DFT results

compound & space group & functional & result \\
\hline
Mg5As3H & R3m & r²SCAN+rVV10 & net magnetic moment μ 0.0 μ_B/atom \\
Na$_{2}$CdCl$_{4}$ (sodium cadmium chloride) & Pbam & r²SCAN+rVV10 & mean atomic volume 23 Å³ per atom \\
CaCu$_{2}$F$_{7}$ (calcium copper fluoride) & C2/c & r2SCAN & formation energy from the elements -2.5 eV atom⁻¹ \\
Nb$_{4}$Co$_{8}$Al$_{3}$Si (niobium cobalt aluminum silicide) & I4/mmm & r2SCAN & formation energy from the elements -0.5 eV atom⁻¹ \\
LaWN3 & R3c & HSE06 with spin-orbit coupling & minimum direct gap minus fundamental gap from HSE06 with spin-orbit coupling 0.26 eV; HSE06 band gap reduction due to spin-orbit coupling 0.11 eV \\
Mn$_{2}$Co$_{2}$B (manganese cobalt boride) & Ibam & a learned potential, on a structure that the potential relaxed and DFT didn't & V$_{MLIP}$ (MLIP-relaxed geometry, not DFT-relaxed) 9.83 Å³ per atom; MLFF formation energy E$_{form}$ of the MLFF-optimised structure without DFT re-optimisation -0.007 eV atom⁻¹; MLP-predicted formation energy with respect to competing phases for a structure relaxed by the MLP only, without DFT 228 meV atom⁻¹ \\
AsBO$_{3}$ & Cc & HSE06 & calculated band-gap energy 5.4 eV \\
Ca$_{2}$Fe$_{7}$O$_{11}$ (calcium iron oxide) & C2/m & a test of r²SCAN+U's magnetic order (no splitting calculated) & HSE06-calculated average altermagnetic (AM) splitting of opposite-spin bands 0.000 eV \\